{"formula": "diamond cubic Si", "sg": "Fd-3m", "case": "Mn on Si's site, charge -2, spin 5/2, about Td symmetry, nucleus: Si with 3 Si at 2.33 Å and 1 Mn at 2.43 Å, 2.43 Å from the atom with the most spin, mean of 4 alike", "xc": "DFT-HSE06", "remark": "the isotropic part lacks core polarization", "isotropic ²⁹Si hyperfine coupling a [MHz]": 17.6, "axial ²⁹Si hyperfine coupling b (A∥ = a + 2b) [MHz]": -0.18}